DFT results

1. amorphous In-Ga-Zn oxide (In:Ga:Zn = 4:1:1), O atom (bonded to 2 In and 2 Zn at 1.89 to 2.15 Å), defect-free, quenched sample 3: r2SCAN (remark: such values missed their lab check; a learned potential made the glass) quadrupole coupling C_Q of ¹⁷O 2.86 MHz, field-gradient asymmetry η 0.63
2. hydroxylated monoclinic HfO2 (-111) slab, 2.3 terminal OH and 2.3 bridging OH per nm², 3.1 OH per nm² replaced by F, 1.31 nm² cell: HSE06//r2SCAN+rVV10 shift of the vacuum level from the unmodified surface (against the potential deep in the slab) 0.60 eV
3. gaseous Nb2I10 in the saturated vapor over solid Nb2I10, molecular crystal, space group P-1, 1 formula unit per primitive cell: r2SCAN-D4//rev-vdW-DF2 (remark: the same calculation in rev-vdW-DF2 missed its lab check on differences between like compounds; melting and decomposition are ignored; the crystal's vibrations may need more k-points) mole fraction (at the temperature where the vapor pressure is 1 Torr) 7.9e-07
4. Si0.5Ge0.5(100)(2×1) surface with one hydrogen atom bonded to each end of every dimer, Si atom (in ClH2Si; bonded to 2 H and Cl, and to Si of the surface) of the adsorbed product of the step Si-H* + SiH2Cl2 → Si-SiH2Cl* + HCl, coverage 0.82 per nm²: r2SCAN ΔSCF on r2SCAN+rVV10 geometries (remark: not checked against measurements; one random arrangement of the alloy; the product may have lower forms) core-level Si 2p3/2 binding-energy shift (relative to Si bonded to 2 H and 2 Cl in gaseous SiH2Cl2) -3.28 eV, initial-state part of the Si 2p3/2 shift (relative to Si bonded to 2 H and 2 Cl in gaseous SiH2Cl2) -1.05 eV, final-state (screening) part of the Si 2p3/2 shift (relative to Si bonded to 2 H and 2 Cl in gaseous SiH2Cl2) -2.23 eV
5. amorphous Si3N4 with 4.3 NH2 and 4.3 NH per nm², reaction [C5H7O2]* + Mo(MeCp)(CO)2(NO) → [C5H7O2]Mo(MeCp)(CO)(NO)* + CO (Mo(MeCp)(CO)2(NO) = dicarbonyl(methylcyclopentadienyl)(nitrosyl)molybdenum) at a full inhibitor layer of acetylacetone (enol) (bound by Hacac + NH2* → C5H7O2* + NH3; 3.4 per nm²), less one molecule per cell,, 1.16 nm² cell, gas at 10 Pa: transition-state theory on rev-vdW-DF2//r2SCAN+rVV10 (remark: not checked against measurements; an unconfirmed saddle; its edge-sharing tetrahedra may be unusually reactive; one patch of a glass that a learned potential made; the slab has a lower form; with estimated vibrations) log10 of the net rate per site in s⁻¹, ignoring competing reactions (150 °C) -12.8, log10 of the net rate per site in s⁻¹, ignoring competing reactions (250 °C) -10.6, log10 of the net rate per site in s⁻¹, ignoring competing reactions (350 °C) -9.0
6. bare W(110) surface, reaction Hf(MeCp)2Me(OMe) → C14H19HfO* + H* (by C-H scission; Hf(MeCp)2Me(OMe) = methoxo(methyl)bis(methylcyclopentadienyl)hafnium) at a full inhibitor layer of ethanol (bound by EtOH → C2H5O* + ½ H2; 6.7 per nm²), 1.48 nm² cell, gas at 10 Pa: transition-state theory on optB88-vdW//r2SCAN+rVV10 (remark: not checked against measurements; a product has no bond to the surface, and might desorb; an unconfirmed saddle; its electronic state is in doubt; the inhibitors move aside, over an unknown barrier; with estimated vibrations) log10 of the reverse rate constant in s⁻¹ (250 °C) -1.1
7. polar orthorhombic (Pca21) Hf0.5Zr0.5O2 with Si on 6.25% of the cation sites, (001) film at -3% biaxial strain, one quasi-random Hf15Zr15Si2O64 cell, uniform polarization reversal through the tetragonal structure: r2SCAN+rVV10 (remark: this method missed its lab check; real films switch at far lower fields) intrinsic coercive field from the path's steepest slope (forward) 24.7 MV/cm, intrinsic coercive field from the path's steepest slope (backward) 17.6 MV/cm
8. SiH2(NMe2)2 adsorbed on bare monoclinic ZrO2(-111), coverage 0.75 per nm², intact: HSE06-D3//r2SCAN+rVV10 (remark: not checked against measurements) adsorption energy (negative if bound) -2.48 eV
9. HZO in P21, H_O, an ordered alloy, on the 2a site with 2 Zr + 1 Hf + 1 O neighbours at a mean 2.21 Å, with the pure elements as reservoirs: rev-vdW-DF2 with HSE06 band edges (remark: not checked against measurements) formation energy with Fermi level in mid gap 4.05 eV, most stable charge with Fermi level in mid gap 1 e
10. isolated Cl atom adsorbed on the clean α-Al2O3(0001) surface: PBEsol (remark: not checked against measurements) adsorption energy from the free atom (negative if bound) -1.954 eV
11. bare Ru(0001), reaction [C2H5O]* + RuCp2 → C5H5* + [C2H5O]Ru(C5H5) (RuCp2 = bis(cyclopentadienyl)ruthenium) at a full inhibitor layer of ethanol (bound by EtOH → C2H5O* + ½ H2; 5.7 per nm²), 1.57 nm² cell, gas at 10 Pa: transition-state theory on rev-vdW-DF2//r2SCAN+rVV10 (remark: not checked against measurements; a lower path may exist; from a constrained structure, not a true saddle; with estimated vibrations) log10 of the net rate per site in s⁻¹, ignoring competing reactions (150 °C) -37.6, log10 of the net rate per site in s⁻¹, ignoring competing reactions (250 °C) -30.5, log10 of the net rate per site in s⁻¹, ignoring competing reactions (350 °C) -25.6
12. amorphous InGaZnO4 (cooled at 270 K/ps), O atom (neighbours Ga at 1.87 Å (which has 4 O), Ga at 1.88 Å (4 O), In at 2.20 Å (6 O)), defect-free, quenched sample 2, 1 eV broadening, energy scale calibrated to ZnO's measured peak: r2SCAN with half a core hole (remark: such values missed their lab check; a learned potential made the glass) onset of the O K-edge absorption (where the cross-section reaches 0.25 Mb) 532.51 eV, centroid of the O K-edge absorption (over 528 to 548 eV) 538.78 eV, peak energy of the O K-edge absorption (1st of 2 peaks) 537.9 eV, peak energy of the O K-edge absorption (2nd of 2 peaks) 546.7 eV
13. Zr(OH)3 + F channel of gas-phase ZrF(OH)3 dissociation: r2SCAN-D4//ωB97X-D3(BJ) (remark: not checked against measurements) bond dissociation energy at 0 K 6.66 eV
14. antipolar orthorhombic (Pbca) Hf0.5Zr0.5O2 with Yb on 18.8% of the cation sites and compensating vacancies on 4.69% of the O sites, stress-free, one quasi-random Hf13Zr13Yb6O61 cell: r2SCAN+rVV10 (remark: not checked against measurements; the polar phase is strongly distorted; a more distorted form of the stress-free antipolar phase is lower) energy relative to the polar Pca21 phase -6.2 meV per formula unit
15. gas-phase reaction RuCpI(CO)2 → RuI(CO)2 + Cp: r2SCAN-D4//PBE0-D3(BJ) (remark: not checked against measurements) bond dissociation enthalpy at 298 K 345.6 kJ/mol
16. D022 NbPd3: r2SCAN with spin–orbit coupling (remark: not checked against measurements) ballistic conductance per area (across the (001) plane) 0.451 ×10¹⁵ S/m², ballistic conductance per area (across the (100) plane) 0.586 ×10¹⁵ S/m², ballistic conductance per area (across the (110) plane) 0.628 ×10¹⁵ S/m², ballistic conductance per area (across the (101) plane) 0.559 ×10¹⁵ S/m², ballistic conductance per area (across the (111) plane) 0.609 ×10¹⁵ S/m², ballistic conductance per area (mean over all planes) 0.556 ×10¹⁵ S/m²
17. wurtzite gallium(III) nitride, Fe_i, charge +3, spin 5/2, about C3v symmetry, nucleus: N with 4 Ga at 1.96 to 2.02 Å, 2.53 Å from the atom with the most spin, mean of 3 alike: PBEsol on HSE06 geometries isotropic ¹⁴N hyperfine coupling a 3.09 MHz, axial ¹⁴N hyperfine coupling b (A∥ = a + 2b) 1.06 MHz, quadrupole coupling eQVzz/h of ¹⁴N -0.75 MHz, net spin on the atom (in its Voronoi cell) 0.088 electrons
18. wurtzite-type AlN containing O at 6.25% of anion sites and charge-balancing cation vacancies at 2.08% of cation sites, (0001) film at +1% biaxial strain, Al47N45O3 cell: PBEsol (remark: the same calculation in r2SCAN+rVV10 missed its lab check) electromechanical coupling kt² 10.0 %
19. a-Ga-Zn-O (Ga:Zn = 5:1) containing an H_i defect, 174-atom sample no. 7: r2SCAN (remark: a learned potential made the glass; not checked against measurements; the RPA puts such levels lower in energy) transition level below conduction band (+1/-1, between each charge's most stable site, counting only the hydride at -1) -0.55 eV, transition level below conduction band (+1/-1, between each charge's most stable site) -0.29 eV
20. the gas-phase reaction GeH3(SiH3) → GeH3 + SiH3: a collision-limit estimate on ωB97M-V//PBE0-D3(BJ) (remark: not checked against measurements) log10 of an upper bound on the high-pressure rate constant in s⁻¹ (200 °C) -15.5, log10 of an upper bound on the high-pressure rate constant in s⁻¹ (300 °C) -9.7, log10 of an upper bound on the high-pressure rate constant in s⁻¹ (400 °C) -5.7
21. tetragonal (P42/nmc) Hf0.5Zr0.5O2:Gd with Gd at a cation-site fraction of 6.25% and compensating V_O at an O-site fraction of 1.56%, clamped to the polar phase's (001) plane at +1% biaxial strain, in its own lowest orientation, one quasi-random Hf15Zr15Gd2O63 cell: r2SCAN (remark: not checked against measurements; the tetragonal cell is distorted, and is tetragonal only on average) mean optical permittivity 4.76
22. interstitial O near the interface of SiO2 on Si3N4, 1.9 Å into the amorphous SiO2 from interface 1, bonded to 2 Si at charge +2, bonded to 2 Si at charge -2: HSE06 (remark: one site in one model) net spin moment (charge state -1) 1 μB, length of the O atom's shortest bond, to Si (charge state -1) 1.661 Å, intrinsic atomic orbital (IAO) charge of the O atom (charge state -1) -0.55 e, largest Hirshfeld spin of one atom, on O (charge state -1) 0.83 μB
23. amorphous Ta2O5 with 4.7 OH per nm², reaction C4H10O3P* + H2 → BuPO3H2 + H* at a full inhibitor layer of butylphosphonic acid (bound by BuPO3H2 + OH* → PC4H10O3* + H2O; 4.7 per nm²), 1.27 nm² cell, gas at 10 Pa: transition-state theory on r2SCAN+rVV10 (remark: this method missed its lab check on layers' densities and losses; one patch of a glass that a learned potential made; the loss may only thin the layer; the reference surface relaxed to a lower form; the slab has a lower form) log10 of the net rate per site in s⁻¹, ignoring competing reactions (150 °C) -22.4, log10 of the net rate per site in s⁻¹, ignoring competing reactions (250 °C) -16.0, log10 of the net rate per site in s⁻¹, ignoring competing reactions (350 °C) -11.7, log10 of the net rate per site in s⁻¹, ignoring competing reactions (450 °C) -8.6
24. reaction of MoCl5 with N2H4 to form Mo(NH2NH)Cl4 and HCl in the gas phase: PBE0-D3(BJ)//ωB97X-D3(BJ) (remark: the same calculation in ωB97M-V missed its lab check on transition metals' reaction enthalpies) reaction enthalpy at 298 K -56.1 kJ/mol